{"compound": "Zr₂Ir₃Ni₃", "space_group": "No. 47", "system": "substitutional cobalt impurity at the nickel site (CoNi) (next to 6 Ir, 2 Ni and 4 Zr), sublattice concentration 1/12", "method": "r²SCAN", "average DOS within approximately ±0.4 eV of the Fermi level [states/eV per atom]": 0.757}